Calculated properties

Within HSE06, Ta3CsO8 in R-3m is found to have a volume of 15.5 Å³ per atom.
kesterite ZnAg2GeS4 in I-4 was studied in r2SCAN, where its volume equals 21.5 Å³ per atom.
Within r2SCAN, Sc4Ga4Ti7GeNb4Sb4O48 in Cm is found to have a volume of 11.0 Å³ per atom.
Within HSE06+D3, GaHg2NaTe4 in I-42m is found to have a volume of 32.8 Å³ per atom.
Sn21Au21Pt4Sc25Sb4 in R3m was studied in r²SCAN+rVV10, where its volume equals 22.1 Å³ per atom.
Pd2Cu3AgO6 in Pmna was studied in r2SCAN, where its volume equals 11.9 Å³ per atom.
Within r2SCAN, Zr7Ca2O16 in Cm is found to have a volume of 13.2 Å³ per atom.
TiSeS in P-3m1 was studied in r²SCAN+rVV10, where its volume equals 20.7 Å³ per atom.
Bi2Pb5Te8 in C2/m was studied in r²SCAN+rVV10, where its volume equals 34.8 Å³ per atom.
Within r²SCAN+rVV10, GeSiB23As23 in P3m1 is found to have a volume of 13.9 Å³ per atom.
Within r²SCAN+D4, GaCl in Fm-3m is found to have a volume of 27.4 Å³ per atom.
Within HSEsol, AlHg4Tl2Br4Cl5 in P1 is found to have a volume of 32.9 Å³ per atom.